DFT results

We ran r2SCAN on a CoHfIrSc(110) slab [F$\bar{4}$3m, no. 216] (outermost layer CoHfIrSc, subsurface CoHfIrSc) and found that its mean in-plane tensile surface stress is 2.6 N/m.
When an Ag$_2$Si$_2$Sr(112) slab [I4/mmm, no. 139] (outermost layer Si, subsurface SrAg$_2$) is calculated with r2SCAN, the mean in-plane tensile surface stress is 0.2 N/m.
We ran r²SCAN+rVV10 on the (001) surface of SrAu2F12 [P-4m2] (ending in F over AuF4) and found that its mean in-plane tensile surface stress is 0.1 N/m.
We ran r²SCAN+U on the (103) surface of Ba2YFe3O8 [P4/mmm] (ending in half a plane of O over O and O) and found that its mean in-plane tensile surface stress is 0.8 N/m.
We ran r2SCAN on an InNaO$_8$W$_2$(110) slab [P2/c, no. 13] (outermost layer a half-occupied layer of O, subsurface a half-occupied layer of O, WO, In, a half-occupied layer of O and 2 O) and found that its mean in-plane tensile surface stress is 0.4 N/m.
When the (110) surface of Au [Fm-3m] (ending in half a plane of Au over Au) is calculated with r2SCAN, the mean in-plane tensile surface stress is 1.7 N/m.
When a MoO$_4$Zn(010) slab [P2/c, no. 13] (outermost layer 2 O, subsurface Zn) is calculated with r2SCAN, the mean in-plane tensile surface stress is 1.0 N/m.
We ran r2SCAN on the (10-10) surface of Sc6IrSb2 [P-62m] (ending in Sc over Sb) and found that its mean in-plane tensile surface stress is -0.2 N/m.
When a MgSe$_3$Zn$_2$(010) slab [Cc, no. 9] (outermost layer MgZnSe$_2$, subsurface Zn$_2$Se$_2$) is calculated with r2SCAN, the mean in-plane tensile surface stress is 0.2 N/m.
When a Li$_2$Pd(10$\bar{1}$1) slab [P6/mmm, no. 191] (outermost layer Li, subsurface Pd) is calculated with r2SCAN, the mean in-plane tensile surface stress is 1.0 N/m.
When an Ag$_4$Ca$_3$Ge$_4$(114) slab [Immm, no. 71] (outermost layer Ag, subsurface Ge) is calculated with r2SCAN, the mean in-plane tensile surface stress is 0.4 N/m.
We ran r2SCAN on a Ga$_2$NiY(021) slab [Cmcm, no. 63] (outermost layer Y, subsurface Ga) and found that its mean in-plane tensile surface stress is 2.3 N/m.
We ran r2SCAN on the (010) surface of Ba4In6O13 [Iba2] (ending in InO over O) and found that its mean in-plane tensile surface stress is 0.8 N/m.
When a pyrochlore O$_7$Ru$_2$Y$_2$(100) slab (outermost layer a half-occupied layer of Y$_2$Ru$_2$, subsurface O) is calculated with r2SCAN, the mean in-plane tensile surface stress is -1.4 N/m.
When a La$_6$O$_2$Sn$_3$(001) slab [I4/mmm, no. 139] (outermost layer La, subsurface Sn) is calculated with r2SCAN, the mean in-plane tensile surface stress is 0.5 N/m.
We ran r2SCAN on a Cu$_3$PSe$_4$(010) slab [Pmn2$_1$, no. 31] (outermost layer Cu$_2$Se$_2$, subsurface PSe) and found that its mean in-plane tensile surface stress is 0.1 N/m.
We ran r2SCAN on a Cu$_2$Fe$_3$O$_8$Se$_2$Sr$_4$(001) slab [I4/mmm, no. 139] (outermost layer a half-occupied layer of Cu, subsurface Se) and found that its mean in-plane tensile surface stress is -0.5 N/m.
When an AuBa$_8$IrPt$_2$(010) slab [Cmmm, no. 65] (outermost layer Ba, subsurface Ba and Ba$_4$IrPt$_2$Au) is calculated with r2SCAN, the mean in-plane tensile surface stress is 0.4 N/m.
We ran r2SCAN on an AgAu$_2$CuMg$_2$Sc$_2$(001) slab [P$\bar{4}$m2, no. 115] (outermost layer a half-occupied layer of AgAu, subsurface ScMg) and found that its mean in-plane tensile surface stress is 1.2 N/m.
We ran r²SCAN+rVV10 on an AlCu$_2$GaTe$_4$(101) slab [I$\bar{4}$2m, no. 121] (outermost layer a half-occupied layer of Ga, subsurface Te) and found that its mean in-plane tensile surface stress is 1.1 N/m.
We ran r2SCAN on a GeS$_4$Sc$_2$(100) slab [Pnma, no. 62] (outermost layer S, subsurface Ge) and found that its mean in-plane tensile surface stress is -0.2 N/m.
When a Nb$_3$S$_6$V(10$\bar{1}$0) slab [P6$_3$22, no. 182] (outermost layer a half-occupied layer of Nb$_2$S$_4$, subsurface Nb$_2$VS$_4$) is calculated with r2SCAN, the mean in-plane tensile surface stress is 0.1 N/m.
We ran r2SCAN on an Ir$_2$NbTi(102) slab [P4/mmm, no. 123] (outermost layer Ir, subsurface TiNb) and found that its mean in-plane tensile surface stress is 4.0 N/m.
When a FeMo$_3$S$_4$(100) slab [P$\bar{1}$, no. 2] (outermost layer Fe, subsurface S) is calculated with r2SCAN, the mean in-plane tensile surface stress is -1.3 N/m.
When the (011) surface of LaCuTeS [P21/c] (ending in Te over La) is calculated with r2SCAN, the mean in-plane tensile surface stress is 0.6 N/m.
When the (001) surface of CrSnO4 [P21/c] (ending in O over O and CrSn) is calculated with r2SCAN, the mean in-plane tensile surface stress is 1.1 N/m.
We ran r2SCAN on a Co$_3$Ge$_4$(20$\bar{1}$) slab [C2/m, no. 12] (outermost layer Ge, subsurface Ge and Co) and found that its mean in-plane tensile surface stress is 1.0 N/m.
We ran r2SCAN on a L21 AlNbNi$_2$(100) slab (outermost layer a half-occupied layer of Ni, subsurface NbAl) and found that its mean in-plane tensile surface stress is 2.6 N/m.
We ran r2SCAN on a (111) slab of cubic HoPd2Sn [Fm-3m] (top layer half a plane of Sn, then Pd) and found that its mean in-plane tensile surface stress is 1.2 N/m.
When an O$_3$Ru(0001) slab [P6$_3$22, no. 182] (outermost layer a half-occupied layer of O, subsurface Ru) is calculated with r2SCAN, the mean in-plane tensile surface stress is -3.1 N/m.
We ran r2SCAN on an orthorhombic Gd$_2$O$_5$Ti(210) slab (outermost layer 3 O, subsurface O) and found that its mean in-plane tensile surface stress is 1.9 N/m.
We ran r²SCAN+rVV10 on the (100) surface of LaSe2 [P21/c] (ending in Se over La) and found that its mean in-plane tensile surface stress is 2.1 N/m.